Simulation summary

We ran CCSD(T)//ωB97X-D3(BJ) on gaseous SrCl2 (name: strontium dichloride) (remark: not checked against measurements) and found that its vertical ionization potential is 10.50 eV, its adiabatic ionization energy is 9.38 eV, its EA_vert is 0.97 eV, its adiabatic electron affinity (AEA) is 1.12 eV and its anion vertical electron detachment energy (VEDE) is 1.26 eV.